Q: What does DFT (r2SCAN) give for Sr3Zn4Ga4 (Immm, No. 71)?
A: The imaginary part of the interband dielectric function at 0.5 eV is 52, the imaginary part of the interband dielectric function at 0.75 eV is 33, the imaginary part of the interband dielectric function at 1 eV is 30, the imaginary part of the interband dielectric function at 1.25 eV is 18, the imaginary part of the interband dielectric function at 1.5 eV is 17 and the imaginary part of the interband dielectric function at 2 eV is 13.